Calculated properties

| crystal | space group | system | method | remark | γ_surf [J m-2] |
|---|---|---|---|---|---|
| YMoO3 | Pnma, #62 | (100) face, d_slab = 11.8 Å | hybrid DFT (HSE06) | not the ground state | 1.5 |
| MgZr2N | R3m, #160 | (11-20) face, d_slab = 6.5 Å | hybrid DFT (HSE06) | doubtful: it includes the strain energy of another functional's geometry | 1.7 |
| Cs2RuO2Cl4 | I4/mmm, #139 | (101) face, d_slab = 11.6 Å | DFT (r2SCAN) | - | 0.1 |
| SrIrCoO6 | P312, #149 | (11-20) face, d_slab = 10.1 Å | hybrid DFT (HSE06) | doubtful: it includes the strain energy of another functional's geometry | 0.5 |
| ordered In0.5Al0.5As0.5Sb0.5 | Pmmn, #59 | (100) face, d_slab = 12.5 Å | DFT (r2SCAN) | doubtful: it includes the strain energy of another functional's geometry | 0.3 |
| TaPtNiCu | I-4m2, #119 | (100) face, d_slab = 5.7 Å | SevenNet-0 (machine-learned potential) | - | 1.7 |
| Ta5Au | Cmmm, #65 | (100) face, d_slab = 3.4 Å | hybrid DFT (HSE06) | doubtful: it includes the strain energy of another functional's geometry | 2.7 |
| Ni8InSn2 | Immm, #71 | (001) face, d_slab = 10.9 Å | DFT-LDA | doubtful: it includes the strain energy of another functional's geometry | 2.2 |